Calculated properties

formula & space group & case & functional & remark & result \\
\hline
TiMoTe$_{4}$ & P$\bar{6}$m2, no. 187 & Bi$_{\mathrm{Te}}$ defect (next to 3 Mo), 1 out of 16 & rev-vdW-DF2 & - & density of states within about 0.4 eV of the Fermi level 0.598 states/eV per atom \\
titanium aluminide & P$\bar{6}$m2, no. 187 & - & r2SCAN & - & density of states within about 0.4 eV of the Fermi level 1.018 states/eV per atom \\
rhenium trioxide & P6$_{3}$22, no. 182 & Nb$_{\mathrm{Re}}$ defect, 16.7% Nb-doped, under +1.5% (0001) epitaxial strain & PBE & - & density of states within about 0.4 eV of the Fermi level 0.252 states/eV per atom \\
CuNiRh$_{4}$S$_{8}$ & F$\bar{4}$3m, no. 216 & - & r2SCAN & doubtful: the average over energy may be far from the value at the Fermi level itself, and can even change the other way & density of states within about 0.4 eV of the Fermi level 0.594 states/eV per atom \\
Ge$_{2}$SbGaTe$_{5}$ & P3m1, no. 156 & P$_{\mathrm{Te}}$ defect (next to 3 Ge and 3 Sb), doped with 5% phosphorus & rev-vdW-DF2 & - & density of states within about 0.4 eV of the Fermi level 0.342 states/eV per atom \\
Hf$_{5}$Ga$_{3}$ & P6$_{3}$/mcm, no. 193 & Hf$_{\mathrm{Ga}}^{0}$ defect, 32-atom host supercell & LAK & - & density of states within about 0.4 eV of the Fermi level 0.663 states/eV per atom \\
YHg & Pm-3m & neutral Y vacancy, 32-atom cell & r2SCAN & - & density of states within about 0.4 eV of the Fermi level 0.757 states/eV per atom \\
Mn$_{3}$Ge & P6$_{3}$/mmc, no. 194 & Vac$_{\mathrm{Mn}}^{0}$ defect, 24-atom host supercell & SCAN & - & density of states within about 0.4 eV of the Fermi level 0.670 states/eV per atom; spin polarisation near the Fermi level -2.40 %; net spin moment of the cell 33 μB; largest spin moment on one atom 2.874 μB \\
PdAu & R$\bar{3}$m, no. 166 & Hg$_{\mathrm{Au}}$ defect, 1 out of 16 & SCAN & - & density of states within about 0.4 eV of the Fermi level 0.590 states/eV per atom \\
zinc-blende indium bismuthide & - & - & LAK & - & density of states within about 0.4 eV of the Fermi level 0.069 states/eV per atom \\
ordered LuSe$_{0.5}$S$_{0.5}$ & P4/mmm, no. 123 & - & WC & - & density of states within about 0.4 eV of the Fermi level 0.429 states/eV per atom \\
shandite-type Co$_{3}$Pb$_{2}$S$_{2}$ & R$\bar{3}$m, no. 166 & - & r2SCAN+rVV10 & - & density of states within about 0.4 eV of the Fermi level 0.398 states/eV per atom; spin polarisation near the Fermi level -50.77 %; largest spin moment on one atom 1.366 μB \\
TiMo2ReS8 & Pmm2 & neutral S-on-Mo antisite (site 2 of 2), 24-atom cell & optB88-vdW & - & density of states within about 0.4 eV of the Fermi level 0.392 states/eV per atom \\
Sn2GeC & P-4m2 & - & r2SCAN & - & density of states within about 0.4 eV of the Fermi level 0.132 states/eV per atom; energy of mixing from SnGe and SnC in the F-43m structure 257.0 meV/atom \\
α-tungsten monoboride & - & Ta$_{\mathrm{W}}$ defect, doped with 12.5% tantalum & r2SCAN & - & density of states within about 0.4 eV of the Fermi level 0.298 states/eV per atom \\
ordered Hf$_{0.5}$Ti$_{0.5}$N & P$\bar{6}$m2, no. 187 & Vac$_{\mathrm{Hf}}^{0}$ defect, 36-atom host supercell & PBE & - & density of states within about 0.4 eV of the Fermi level 0.304 states/eV per atom \\
Sr2TiNbO6 & Fm-3m & - & LDA & - & density of states within about 0.4 eV of the Fermi level 0.209 states/eV per atom \\
Pt$_{3}$PdGe$_{2}$Si$_{2}$ & Pm, no. 6 & Al$_{\mathrm{Si}}$ defect (8-fold site), 1 out of 8 & r2SCAN & - & density of states within about 0.4 eV of the Fermi level 0.241 states/eV per atom \\
delafossite PdCoO2 & R-3m & - & PBE & - & density of states within about 0.4 eV of the Fermi level 0.349 states/eV per atom \\
hcp Al & P63/mmc & neutral H interstitial, 36-atom cell & r2SCAN & - & density of states within about 0.4 eV of the Fermi level 0.375 states/eV per atom \\
MgOsO3 & R-3c & - & r2SCAN & - & density of states within about 0.4 eV of the Fermi level 0.567 states/eV per atom \\
LiCd & R$\bar{3}$m, no. 166 & In$_{\mathrm{Cd}}$ defect, doped with 6.25% indium & PBEsol & - & density of states within about 0.4 eV of the Fermi level 0.349 states/eV per atom \\
Ti$_{2}$TaAl$_{5}$ & P4/mmm, no. 123 & - & PBE & - & density of states within about 0.4 eV of the Fermi level 0.504 states/eV per atom \\
TaWS$_{2}$Se$_{2}$ & P3m1, no. 156 & Vac$_{\mathrm{Ta}}^{0}$ defect, 24-atom host supercell & rev-vdW-DF2 & - & density of states within about 0.4 eV of the Fermi level 0.259 states/eV per atom \\